- LaYO3 (space group P3m1), (11-20) surface, 5.7 Å film: PBEsol EA 1.32 eV
- Zr$_2$CN (space group #166), Hf substituting for Zr, 1 in 14: PBEsol lattice parameter along the a axis 3.260 Å, length of lattice vector c 15.99 Å, average distance from the impurity site to the 6 nearest atoms 2.284 Å, ΔV$_{atom}$/V$_{atom}$ -0.293 %